Calculated properties

Within PBEsol (partly with r2SCAN force constants) + T-matrix and Boltzmann transport, a substitutional Sc dopant (Sc(C)) in diamond (C) (q = +1, defect density 1×10²⁰ cm⁻³, without phonon-carrier scattering) (remark: the same calculation in r2SCAN missed its lab check on dopants that give free carriers; rough, as its electronic state depends on the k-points; rough, as it relaxed to another structure than r2SCAN's; that move may be an artifact of one k-point; rough, as its distortion may be an artifact of one k-point) is found to have a phonon thermal conductivity at 200 K of 818 W/(m K), a phonon thermal conductivity at 400 K of 387 W/(m K) and a phonon thermal conductivity at 600 K of 337 W/(m K).
Within HSE06 (partly with r2SCAN force constants) + T-matrix and Boltzmann transport, Sb on P's site in zinc-blende AlP in F-43m (neutral, 1e20 defects/cm³) (remark: the same calculation in r2SCAN missed its lab check) is found to have a phonon thermal conductivity at 200 K of 62.0 W/(m K), a phonon thermal conductivity at 400 K of 36.1 W/(m K) and a phonon thermal conductivity at 600 K of 25.8 W/(m K).
Within r2SCAN + T-matrix and Boltzmann transport, Te on C's site in 3C-SiC in F-43m (charge +2, no free-carrier scattering, 1e20 defects/cm³) (remark: this method missed its lab check on dopants that give free carriers; the defect's scattering is probably a little low; may not be converged in the phonon mesh) is found to have a phonon thermal conductivity at 200 K of 226 W/(m K), a phonon thermal conductivity at 400 K of 147 W/(m K) and a phonon thermal conductivity at 600 K of 110 W/(m K).
W on Al's site in α-Al2O3 in R-3c (neutral, 3 unpaired electrons, 1e20 defects/cm³, averaged over directions) was studied in r2SCAN + T-matrix and Boltzmann transport (remark: this method missed its lab check; leaves out scattering by the defect's spin or reorientation; may not be converged in the phonon mesh), where its phonon thermal conductivity at 200 K equals 38.8 W/(m K), its phonon thermal conductivity at 400 K equals 19.7 W/(m K) and its phonon thermal conductivity at 600 K equals 13.8 W/(m K).
Within HSE06 (partly with r2SCAN force constants) + T-matrix and Boltzmann transport, interstitial As (Asᵢ) in beta-Si₃N₄ in P6₃/m, hexagonal (q = +2, S = 1/2, no electron-phonon scattering, defect density 1e20 cm⁻³, orientational average) (remark: the same calculation in r2SCAN missed its lab check on dopants that give free carriers; the defect's scattering is probably a little low; leaves out scattering by the defect's spin or reorientation; this method makes the pure crystal's conductivity far too high; rough, as an atom is too loosely held to be harmonic) is found to have a phonon thermal conductivity at 200 K of 169 W/(m K), a phonon thermal conductivity at 400 K of 92.3 W/(m K) and a phonon thermal conductivity at 600 K of 62.5 W/(m K).
P at the Ga position (P(Ga)) in zinc blende GaSb (neutral charge state, defect density 1×10²⁰ cm⁻³) was studied in PBEsol (partly with r2SCAN force constants) + T-matrix and Boltzmann transport (remark: the same calculation in r2SCAN missed its lab check; rough, as its electronic state depends on the k-points; the host's gap nearly or wholly closes in this functional; the force constants are rough), where its phonon thermal conductivity at 200 K equals 14.9 W/(m K), its phonon thermal conductivity at 400 K equals 8.84 W/(m K) and its phonon thermal conductivity at 600 K equals 6.23 W/(m K).
Sn at the Ga position (Sn(Ga)) in rhombohedral GaInZnO₄ in R3m, rhombohedral (ordered host, defect charge +1, defect density 1E20/cm³, carrier scattering of phonons omitted, direction-averaged) was studied in r2SCAN + T-matrix and Boltzmann transport (remark: this method missed its lab check on dopants that give free carriers; the defect's scattering is probably a little low; the real, disordered material conducts heat much less well), where its phonon thermal conductivity at 200 K equals 39.2 W/(m K), its phonon thermal conductivity at 400 K equals 16.4 W/(m K) and its phonon thermal conductivity at 600 K equals 10.5 W/(m K).
Within PBEsol (partly with r2SCAN force constants) + T-matrix and Boltzmann transport, a substitutional Pt dopant (Pt(Si)) in diamond cubic Si (q = +1, 1 unpaired spin, defect density 1e20 cm⁻³, without phonon-carrier scattering) (remark: the same calculation in r2SCAN missed its lab check on dopants that give free carriers; leaves out scattering by the defect's spin or reorientation; rough, as its electronic state depends on the k-points) is found to have a phonon thermal conductivity at 200 K of 47.8 W/(m K), a phonon thermal conductivity at 400 K of 31.1 W/(m K) and a phonon thermal conductivity at 600 K of 23.4 W/(m K).
Within r2SCAN + T-matrix and Boltzmann transport, interstitial Cu (Cuᵢ) in cubic BP (q = +1, defect density 1×10²⁰ cm⁻³, without phonon-carrier scattering) (remark: this method missed its lab check on dopants that give free carriers) is found to have a phonon thermal conductivity at 200 K of 279 W/(m K), a phonon thermal conductivity at 400 K of 145 W/(m K) and a phonon thermal conductivity at 600 K of 102 W/(m K).
Interstitial H (Hᵢ) in m-HfO₂ (-1 charge state, 1 × 10²⁰ defects per cm³, excluding scattering by free carriers, isotropic average) was studied in r2SCAN + T-matrix and Boltzmann transport (remark: this method missed its lab check on dopants that give free carriers; the defect's scattering is probably a little low; the host's anharmonic force constants fit less well than usual), where its phonon thermal conductivity at 200 K equals 17.5 W/(m K), its phonon thermal conductivity at 400 K equals 8.68 W/(m K) and its phonon thermal conductivity at 600 K equals 5.97 W/(m K).
Interstitial H (Hᵢ) in cubic BAs in F4̄3m, cubic (q = -1, defect density 1×10²⁰ cm⁻³, without phonon-carrier scattering) was studied in PBEsol (partly with r2SCAN force constants) + T-matrix and Boltzmann transport (remark: the same calculation in r2SCAN missed its lab check on dopants that give free carriers; from a small supercell, whose images affect the defect strongly), where its phonon thermal conductivity at 200 K equals 261 W/(m K), its phonon thermal conductivity at 400 K equals 162 W/(m K) and its phonon thermal conductivity at 600 K equals 125 W/(m K).
N at the As position (N(As)) in cubic AlAs (neutral charge state, defect density 1×10²⁰ cm⁻³) was studied in PBEsol (partly with r2SCAN force constants) + T-matrix and Boltzmann transport (remark: the same calculation in r2SCAN missed its lab check), where its phonon thermal conductivity at 200 K equals 56.0 W/(m K), its phonon thermal conductivity at 400 K equals 30.1 W/(m K) and its phonon thermal conductivity at 600 K equals 20.5 W/(m K).
Within PBEsol (partly with r2SCAN force constants) + T-matrix and Boltzmann transport, interstitial Mo (Moᵢ) in wurtzite AlN (charge state 0, defect concentration 1×10²⁰ cm⁻³, orientational average) (remark: the same calculation in r2SCAN missed its lab check; from a small supercell, whose images affect the defect strongly) is found to have a phonon thermal conductivity at 200 K of 151 W/(m K), a phonon thermal conductivity at 400 K of 90.8 W/(m K) and a phonon thermal conductivity at 600 K of 67.7 W/(m K).
Within r2SCAN + T-matrix and Boltzmann transport, Ti at the Ga position (Ti(Ga)) in α-Ga₂O₃ (+1 charge state, 1 × 10²⁰ defects per cm³, excluding scattering by free carriers, isotropic average) (remark: this method missed its lab check on dopants that give free carriers; the defect's scattering is probably a little low) is found to have a phonon thermal conductivity at 200 K of 26.7 W/(m K), a phonon thermal conductivity at 400 K of 11.4 W/(m K) and a phonon thermal conductivity at 600 K of 7.42 W/(m K).
Mo at the Ga position (Mo(Ga)) in zinc blende GaP (q = -1, defect density 1×10²⁰ cm⁻³, without phonon-carrier scattering) was studied in PBEsol (partly with r2SCAN force constants) + T-matrix and Boltzmann transport (remark: the same calculation in r2SCAN missed its lab check on dopants that give free carriers; the defect's scattering is probably a little low; from a small supercell, whose images affect the defect strongly), where its phonon thermal conductivity at 200 K equals 100 W/(m K), its phonon thermal conductivity at 400 K equals 48.7 W/(m K) and its phonon thermal conductivity at 600 K equals 31.3 W/(m K).
In on B's site in BN in F-43m (neutral, 1e20 defects/cm³) was studied in r2SCAN + T-matrix and Boltzmann transport (remark: this method missed its lab check), where its phonon thermal conductivity at 200 K equals 369 W/(m K), its phonon thermal conductivity at 400 K equals 278 W/(m K) and its phonon thermal conductivity at 600 K equals 243 W/(m K).